Computed values

With DFT-HSE06, we obtain for the (110) Zr$_{2}$AgIn surface [#123] (6.6 Å thin film) a N(E) within ~0.2 eV of E$_{F}$ of 0.661 states/eV per atom.

With HISS+SOC, we obtain for the (010) surface of Cd5S2SeTe2 [Cm] (6.5 Å film) an ionization energy of 6.20 eV.

With DFT-PBEsol, we obtain for the (010) surface of PtNi2 [C2/m] (5.5 Å film) a ⟨d$_{NN}$⟩ of 2.499 Å, a distance between the top and bottom atomic planes of the slab of 3.678 Å and a shortest nearest-neighbor distance of 2.482 Å.

With DFT-r2SCAN, we obtain for the (100) GeSiCSn surface [#25] (5.4 Å thin film) an E$_{surf}$ of 0.93 J/m².

With DFT-HSE06, we obtain for the (110) NiAg$_{8}$ surface [#139] (18.0 Å thin film) a theoretical band gap of 0.00 eV.

With DFT-r2SCAN, we obtain for the (100) surface of WCoNi2 [I4/mmm] (5.2 Å film) a net spin moment of 0.41 μ_B/atom.

With DFT-r2SCAN, we obtain for neutral Te_Zn (next to 1 S and 3 Te) in ordered ZnS0.125Se0.125Te0.75 [Pmm2] (32-atom cell, μi = μi(pure element)) a defect formation energy of 3.52 eV.

With DFT (LDA), we obtain for a neutral Ge vacancy defect ($\mathrm{Vac_{Ge}}$) (site 1 of 2) in GeSi$_{5}$ [#146] (Si-rich limit, 48-atom supercell) (remark: doubtful: it includes the strain energy of another functional's geometry) a defect formation energy of 3.75 eV.